Simulation summary

GGA-PBEsol gives a substitutional Sb impurity at the Ge site (Sb$_{Ge}$) (10-fold site) in Ti$_{3}$HfGe$_{2}$Si$_{6}$ (C2) (1 in 6) a substitution energy E$_{sub}$ of 0.74 eV. PET-OMat-S (machine-learned potential) predicts that a substitutional Mo impurity at the Sb site (Mo$_{Sb}$) in tetradymite-type Sb$_{2}$SeTe$_{2}$ (1 in 14) (remark: doubtful: it includes the strain energy of another functional's geometry) has a substitution energy E$_{sub}$ of 0.76 eV. vdW-DF2 predicts that a substitutional Re impurity at the Ti site (Re$_{Ti}$) in LiNbO3-type TiZnO$_{3}$ (R3c) (1 in 8) (remark: doubtful: it includes the strain energy of another functional's geometry) has a substitution energy E$_{sub}$ of 5.95 eV. HSE predicts that a substitutional N impurity at the O site (N$_{O}$) (site 2 of 3) in PbTiSr$_{2}$O$_{6}$ (P2$_{1}$/c) (1 in 24) (remark: doubtful: it includes the strain energy of another functional's geometry) has a substitution energy E$_{sub}$ of 5.12 eV. r²SCAN+D3(BJ)-ATM gives a substitutional Hg impurity at the In site (Hg$_{In}$) (next to 1 In and 3 Se) in GaIn$_{2}$Se$_{3}$ (C2/m) (1 in 12) a substitution energy E$_{sub}$ of 1.51 eV. BEEF-vdW predicts that a substitutional Sn impurity at the Ge site (Sn$_{Ge}$) (7-fold site) in Pt$_{3}$Ge$_{2}$ (Cmcm) (1 in 12) (remark: doubtful: it includes the strain energy of another functional's geometry) has a substitution energy E$_{sub}$ of 0.11 eV. GGA-PBEsol predicts that a substitutional Hg impurity at the Ag site (Hg$_{Ag}$) (3-fold site) in Ag$_{3}$RuCa$_{2}$O$_{6}$ (C2/m) (1 in 9) (remark: not the ground state) has a substitution energy E$_{sub}$ of -0.45 eV. SevenNet-0 (machine-learned potential) predicts that a substitutional H impurity at the F site (H$_{F}$) in a sheet of UO$_{2}$F$_{2}$ (1 in 14) has a substitution energy E$_{sub}$ of 4.98 eV. PET-OMat-S (machine-learned potential) gives a substitutional Au impurity at the Pd site (Au$_{Pd}$) in Pd$_{3}$Ba$_{4}$ (I$\bar{4}$3d) (1 in 12) a substitution energy E$_{sub}$ of -0.40 eV. GGA-PBEsol predicts that a substitutional Cu impurity at the Be site (Cu$_{Be}$) in SnAg$_{2}$BeSe$_{4}$ (I$\bar{4}$2m) (1 in 4) has a substitution energy E$_{sub}$ of 1.05 eV. HSE gives a substitutional Pb impurity at the Cu site (Pb$_{Cu}$) (site 1 of 2) in enargite (Cu$_{3}$AsS$_{4}$) (1 in 12) a substitution energy E$_{sub}$ of 1.42 eV. PET-OMat-S (machine-learned potential) gives a substitutional Ca impurity at the La site (Ca$_{La}$) (17-fold site) in Zn$_{9}$Ru$_{2}$La$_{3}$ (C2/m) (1 in 6) a substitution energy E$_{sub}$ of 0.48 eV. r²SCAN predicts that a substitutional Ag impurity at the Ti site (Ag$_{Ti}$) (7-fold site) in Ti$_{3}$B$_{4}$ (C2/m) (1 in 15) has a substitution energy E$_{sub}$ of 3.62 eV. HSE gives a substitutional S impurity at the O site (S$_{O}$) in ScOF (P4$_{1}$2$_{1}$2) (1 in 16) a substitution energy E$_{sub}$ of 4.09 eV. r²SCAN predicts that a substitutional Hg impurity at the In site (Hg$_{In}$) in In$_{2}$MnTi$_{6}$ (P$\bar{6}$2m) (1 in 6) has a substitution energy E$_{sub}$ of 0.49 eV. rev-vdW-DF2 gives a substitutional Ba impurity at the Cs site (Ba$_{Cs}$) in Zn$_{2}$RbCsP$_{2}$ (P$\bar{3}$m1) (1 in 4) (remark: doubtful: it includes the strain energy of another functional's geometry) a substitution energy E$_{sub}$ of -0.28 eV. HSE predicts that a substitutional Ag impurity at the Au site (Ag$_{Au}$) in Al$_{2}$AuZr$_{2}$ (P4/mbm) (1 in 8) (remark: doubtful: it includes the strain energy of another functional's geometry) has a substitution energy E$_{sub}$ of 1.21 eV. r²SCAN predicts that Fe substituting for Ni in HfNiSi2 (P4/nmm) (1 in 8) has a substitution energy E$_{sub}$ of 0.66 eV. r²SCAN+SOC predicts that Ga substituting for Ir in Nb3Ir (Pm-3n) (1 in 8) has a substitution energy E$_{sub}$ of 1.04 eV. OFR2 gives a substitutional Au impurity at the Bi site (Au$_{Bi}$) (next to 3 S) in Bi$_{3}$Te$_{2}$S (P$\bar{3}$m1) (1 in 18) (remark: doubtful: it includes the strain energy of another functional's geometry) a substitution energy E$_{sub}$ of 1.54 eV. HSE gives a substitutional Co impurity at the Ni site (Co$_{Ni}$) in BiNiTe (Pmn2$_{1}$) (1 in 8) a substitution energy E$_{sub}$ of 0.62 eV. GGA-PBEsol gives a substitutional B impurity at the C site (B$_{C}$) (site 2 of 3) in TiTa$_{4}$C$_{5}$ (R$\bar{3}$m) (1 in 20) a substitution energy E$_{sub}$ of 0.11 eV. HSE predicts that a substitutional Ga impurity at the Si site (Ga$_{Si}$) in Mn5Si3-type Y$_{5}$Si$_{3}$ (1 in 12) has a substitution energy E$_{sub}$ of 0.51 eV. HSE predicts that a substitutional Pd impurity at the Cu site (Pd$_{Cu}$) (site 2 of 3) in Al$_{6}$Cu$_{3}$NiCo$_{2}$ (Cm) (1 in 9) (remark: doubtful) has a substitution energy E$_{sub}$ of -1.62 eV. HSE gives Cd substituting for Pd in Pd3In (Pm-3m) (1 in 24) a substitution energy E$_{sub}$ of -0.68 eV. r²SCAN-L predicts that a substitutional Zr impurity at the vanadium site (Zr$_{V}$) (12-fold site) in V$_{5}$Se$_{4}$ (I4/m) (1 in 15) (remark: doubtful: it includes the strain energy of another functional's geometry) has a substitution energy E$_{sub}$ of 0.25 eV. GGA-PBEsol gives a substitutional Ag impurity at the Bi site (Ag$_{Bi}$) in BiIn$_{2}$Ni$_{2}$ (P3m1) (1 in 6) (remark: doubtful) a substitution energy E$_{sub}$ of -0.58 eV. GGA-PBEsol predicts that a substitutional C impurity at the Se site (C$_{Se}$) (site 1 of 2) in CuPd$_{3}$Se$_{6}$ (R3) (1 in 24) has a substitution energy E$_{sub}$ of 3.93 eV. r²SCAN gives a substitutional Zr impurity at the Hf site (Zr$_{Hf}$) in CoRuHfSc (P4mm) (1 in 8) a substitution energy E$_{sub}$ of 0.22 eV. r²SCAN+rVV10 predicts that a substitutional Cl impurity at the Se site (Cl$_{Se}$) (next to 1 Nb and 2 Ti) in a sheet of TiNb$_{2}$Se$_{6}$ (1 in 18) (remark: doubtful) has a substitution energy E$_{sub}$ of -1.52 eV. HSE gives a substitutional Fe impurity at the S site (Fe$_{S}$) in SO$_{3}$ (P2$_{1}$/c) (1 in 8) (remark: doubtful: it includes the strain energy of another functional's geometry) a substitution energy E$_{sub}$ of 3.01 eV. GGA-PBEsol predicts that a substitutional C impurity at the Ge site (C$_{Ge}$) (next to 2 Ge and 2 Si) in ordered Si$_{0.5}$Ge$_{0.5}$ (P$\bar{4}$m2) (1 in 32) has a substitution energy E$_{sub}$ of 1.64 eV.